First-principles data

* Sc₈AsP₃Te₄ [R-3m]: r²SCAN plasma frequency 3.37 eV, √⟨v_F²⟩ 4.62 ×10⁵ m/s, bulk resistivity × electron mean free path 21.1 ×10⁻¹⁶ Ω m², lowest plasma frequency ω_p 2.06 eV, plasma frequency along the direction where it is highest 3.86 eV, ρ_0λ along the best axis 16.2 ×10⁻¹⁶ Ω m²
* LaYRhCu [Amm2]: r²SCAN plasma frequency 3.75 eV, √⟨v_F²⟩ 3.92 ×10⁵ m/s, bulk resistivity × electron mean free path 14.7 ×10⁻¹⁶ Ω m², lowest plasma frequency ω_p 2.96 eV, plasma frequency along the direction where it is highest 4.16 eV, ρ_0λ along the best axis 12.3 ×10⁻¹⁶ Ω m²
* CoTh₂Br₂ [C2/m]: r²SCAN+rVV10 plasma frequency 2.36 eV, √⟨v_F²⟩ 3.53 ×10⁵ m/s, bulk resistivity × electron mean free path 32.8 ×10⁻¹⁶ Ω m², lowest plasma frequency ω_p 0.22 eV, plasma frequency along the direction where it is highest 2.93 eV, ρ_0λ along the best axis 20.5 ×10⁻¹⁶ Ω m²
* BaZn5Ga7 [Imm2]: r²SCAN plasma frequency 6.12 eV, √⟨v_F²⟩ 9.16 ×10⁵ m/s, bulk resistivity × electron mean free path 12.8 ×10⁻¹⁶ Ω m², lowest plasma frequency ω_p 5.76 eV, plasma frequency along the direction where it is highest 6.35 eV, ρ_0λ along the best axis 11.9 ×10⁻¹⁶ Ω m²
* Y₂Cu₇In₃ [P2/m]: r²SCAN plasma frequency 4.87 eV, √⟨v_F²⟩ 6.07 ×10⁵ m/s, bulk resistivity × electron mean free path 13.5 ×10⁻¹⁶ Ω m², lowest plasma frequency ω_p 4.29 eV, plasma frequency along the direction where it is highest 5.58 eV, ρ_0λ along the best axis 10.2 ×10⁻¹⁶ Ω m²
* Y₂MnFeSi₂ [P-4m2]: r²SCAN plasma frequency 1.79 eV, √⟨v_F²⟩ 1.98 ×10⁵ m/s, bulk resistivity × electron mean free path 33.2 ×10⁻¹⁶ Ω m², lowest plasma frequency ω_p 1.76 eV, plasma frequency along the direction where it is highest 1.86 eV, ρ_0λ along the best axis 31.8 ×10⁻¹⁶ Ω m²
* Sc₃CoB₇ [Cmcm]: r²SCAN plasma frequency 2.25 eV, √⟨v_F²⟩ 2.41 ×10⁵ m/s, bulk resistivity × electron mean free path 26.0 ×10⁻¹⁶ Ω m², lowest plasma frequency ω_p 1.81 eV, plasma frequency along the direction where it is highest 2.91 eV, ρ_0λ along the best axis 16.7 ×10⁻¹⁶ Ω m²
* YZr₁₁ [P6/mmm]: r²SCAN plasma frequency 2.64 eV, √⟨v_F²⟩ 2.54 ×10⁵ m/s, bulk resistivity × electron mean free path 19.8 ×10⁻¹⁶ Ω m², lowest plasma frequency ω_p 2.58 eV, plasma frequency along the direction where it is highest 2.67 eV, ρ_0λ along the best axis 19.2 ×10⁻¹⁶ Ω m²
* ScFe₂Pd₉ [P4/mmm]: r²SCAN plasma frequency 3.82 eV, √⟨v_F²⟩ 4.04 ×10⁵ m/s, bulk resistivity × electron mean free path 16.8 ×10⁻¹⁶ Ω m², lowest plasma frequency ω_p 3.44 eV, plasma frequency along the direction where it is highest 3.99 eV, ρ_0λ along the best axis 15.4 ×10⁻¹⁶ Ω m²
* AgAu₅ [Cm]: r²SCAN plasma frequency 8.16 eV, √⟨v_F²⟩ 12.7 ×10⁵ m/s, bulk resistivity × electron mean free path 9.73 ×10⁻¹⁶ Ω m², lowest plasma frequency ω_p 7.73 eV, plasma frequency along the direction where it is highest 8.82 eV, ρ_0λ along the best axis 8.15 ×10⁻¹⁶ Ω m²
* Ba8PdAu2P [P2/m]: r²SCAN plasma frequency 1.52 eV, √⟨v_F²⟩ 2.41 ×10⁵ m/s, bulk resistivity × electron mean free path 54.6 ×10⁻¹⁶ Ω m², lowest plasma frequency ω_p 1.23 eV, plasma frequency along the direction where it is highest 1.73 eV, ρ_0λ along the best axis 45.1 ×10⁻¹⁶ Ω m²
* VNi₄Al₅ [P4/mmm]: r²SCAN plasma frequency 4.09 eV, √⟨v_F²⟩ 4.83 ×10⁵ m/s, bulk resistivity × electron mean free path 14.6 ×10⁻¹⁶ Ω m², lowest plasma frequency ω_p 2.77 eV, plasma frequency along the direction where it is highest 4.61 eV, ρ_0λ along the best axis 11.6 ×10⁻¹⁶ Ω m²
* Fe₂NiSi [F-43m]: r²SCAN plasma frequency 6.24 eV, √⟨v_F²⟩ 6.22 ×10⁵ m/s, bulk resistivity × electron mean free path 9.50 ×10⁻¹⁶ Ω m², spin polarization of the current 84 %
* Fe₆IrSi [P4/mmm]: r²SCAN plasma frequency 4.94 eV, √⟨v_F²⟩ 3.88 ×10⁵ m/s, bulk resistivity × electron mean free path 9.49 ×10⁻¹⁶ Ω m², lowest plasma frequency ω_p 4.82 eV, plasma frequency along the direction where it is highest 5.17 eV, ρ_0λ along the best axis 8.89 ×10⁻¹⁶ Ω m²
* La2Pd3AuSi4 [P-4m2]: r²SCAN plasma frequency 4.75 eV, √⟨v_F²⟩ 6.52 ×10⁵ m/s, bulk resistivity × electron mean free path 14.4 ×10⁻¹⁶ Ω m², lowest plasma frequency ω_p 3.57 eV, plasma frequency along the direction where it is highest 5.24 eV, ρ_0λ along the best axis 12.0 ×10⁻¹⁶ Ω m²
* ReB2-type WB₂ [P6₃/mmc]: r²SCAN plasma frequency 3.50 eV, √⟨v_F²⟩ 6.56 ×10⁵ m/s, bulk resistivity × electron mean free path 27.5 ×10⁻¹⁶ Ω m², lowest plasma frequency ω_p 2.93 eV, plasma frequency along the direction where it is highest 4.42 eV, ρ_0λ along the best axis 18.0 ×10⁻¹⁶ Ω m²